Calculated properties

crystal & symmetry & case & theory & remark & result \\
\hline
monoclinic PtWSe4 & P2/m & at 2 GPa & rev-vdW-DF2 & - & mean density of states in a window of roughly ±0.2 eV centred on EF 0.547 states/eV per atom \\
orthorhombic CoCuSi2 & Pmc21 & under biaxial strain of +2.25% in the (001) plane & PBE & - & mean density of states in a window of roughly ±0.2 eV centred on EF 0.326 states/eV per atom \\
B2 AlRh & Pm-3m & - & LDA & doubtful & mean density of states in a window of roughly ±0.2 eV centred on EF 0.272 states/eV per atom; Fermi-surface average of vF 5.459 10⁵ m/s \\
cubic zinc phosphide & Pn-3m & - & PBE+D3(BJ) & - & mean density of states in a window of roughly ±0.2 eV centred on EF 0.124 states/eV per atom \\
VWSe4 & - & sheet, +1% biaxial strain in its plane & vdW-DF-cx & - & mean density of states in a window of roughly ±0.2 eV centred on EF 0.551 states/eV per atom; spin polarization P close to the Fermi level -6.80 %; highest spin magnetic moment among all atomic sites 0.488 Bohr magnetons \\
orthorhombic TaMoC2 & Pmm2 & - & PBE & - & mean density of states in a window of roughly ±0.2 eV centred on EF 0.618 states/eV per atom; Fermi-surface average of vF 3.668 10⁵ m/s \\
monoclinic CoNi3GeSi3 & Pm & under biaxial strain of -1% in the (001) plane & PBEsol & doubtful: the average over energy may be far from the value at the Fermi level itself, and can even change the other way & mean density of states in a window of roughly ±0.2 eV centred on EF 0.281 states/eV per atom \\
tetragonal RbN2 & I4/mmm & under biaxial strain of +1.5% in the (100) plane & r²SCAN & - & mean density of states in a window of roughly ±0.2 eV centred on EF 0.675 states/eV per atom; Fermi-surface average of vF 3.228 10⁵ m/s; strain energy per atom 1.016 meV per atom; avg. in-plane stress (+ = tension) 0.581 GPa \\